DFT results

ScW (P4/nmm), (110) surface plane, film thickness 9.1 Å
functional: DFT (PBEsol)
workfunction: 3.95 eV

CuGeNO (Pmc21), (110) surface plane, film thickness 8.4 Å
functional: DFT (PBEsol)
workfunction: 5.40 eV

γ-CuTi-type TiAg, (101) surface plane, film thickness 8.1 Å
functional: DFT (LDA)
workfunction: 4.15 eV

Ag5Cu4 (P31m), (10-10) surface plane, film thickness 4.1 Å
functional: DFT (LDA)
workfunction: 4.77 eV